Simulation summary

We ran rev-vdW-DF2 on the band of the antisymmetric C-H stretch of CH2 bonded to two C (2 modes per cell) at the reacting site after the step O-H* + SiMe3(NC4H8) → O-SiMe2(NC4H8)* + CH4 on OH-terminated α-cristobalite SiO₂(101) with 4.9 single Si-OH groups per nm² (1.6 nm² surface cell) (remark: the product may have lower forms) and found that its mean length of the bonds involved in the stretch is 1.100 Å.